Calculated properties

[HSE06 hybrid DFT] AlHfNbO₆ (100) surface (P4₂nm), d_slab = 9.3 Å: γ_surf = 1.1 J/m²
[DFT (PBEsol)] KLaFe₂O₆ (P4/mmm), neutral antisite La on the K sublattice, supercell size: 40 atoms, reference: pure elements: formation enthalpy = -6.1 eV